r²SCAN on HSE06 geometries gives a F–B defect pair (F(C)–B(Si)) in 4H-SiC (4H polytype, charge +1, spin 1/2, on the hexagonal site of Si and the quasi-cubic site of C, about C1 symmetry, nucleus: Si with 4 C at 1.88 to 1.89 Å, 2.9 Å from the atom with the most spin) (remark: this charge is never the stable one; rough, as it's sensitive to the k-mesh; the isotropic part lacks core polarization) an isotropic part of the ²⁹Si hyperfine tensor of -51.7 MHz and an anisotropic part b of the silicon-29 hyperfine interaction (where A∥ = a + 2b) of -2.32 MHz. DD-PBE0 on HSE06 geometries gives a Ti–B defect pair (Ti(Si)–B(Si)) in β-Si3N4 (space group P63/m, No. 176) (charge 0, spin 1/2, about Cs symmetry, nucleus: Si with 4 N at 1.70 to 1.78 Å, 1.78 Å from the atom with the most spin) (remark: the isotropic part lacks core polarization) an isotropic part of the ²⁹Si hyperfine tensor of 25.0 MHz and an anisotropic part b of the silicon-29 hyperfine interaction (where A∥ = a + 2b) of 0.35 MHz. r²SCAN on HSE06 geometries gives substitutional Ag (Ag(Si)) in diamond cubic Si (charge +1, spin 1, about Cs symmetry, nucleus: Si with 3 Si at 2.33 to 2.36 Å and 1 Ag at 2.47 Å, 4.12 Å from the atom with the most spin, mean of 2 alike) (remark: the ground state is unsure; the isotropic part lacks core polarization) an isotropic part of the ²⁹Si hyperfine tensor of -46.4 MHz and an anisotropic part b of the silicon-29 hyperfine interaction (where A∥ = a + 2b) of -15.9 MHz. HSE06 hybrid DFT predicts that a Mn-for-Hf substitution (Mn(Hf)) in HfSiO4 (space group I41/amd, No. 141) (charge +1, spin 2, about Cs symmetry, nucleus: Si with 4 O at 1.59 to 1.64 Å, 2.64 Å from the atom with the most spin) (remark: the ground state is unsure; the isotropic part lacks core polarization) has an isotropic part of the ²⁹Si hyperfine tensor of -4.30 MHz and an anisotropic part b of the silicon-29 hyperfine interaction (where A∥ = a + 2b) of -0.82 MHz. r²SCAN on HSE06 geometries gives a Mg–Mg defect pair (Mg(Si)–Mg(Si)) in quartz (SiO2) (space group P3221, No. 154) (charge -1, spin 1/2, about C1 symmetry, nucleus: Si with 4 O at 1.56 to 1.64 Å, 3.88 Å from the atom with the most spin) (remark: the isotropic part lacks core polarization) an isotropic part of the ²⁹Si hyperfine tensor of -3.23 MHz and an anisotropic part b of the silicon-29 hyperfine interaction (where A∥ = a + 2b) of -0.75 MHz.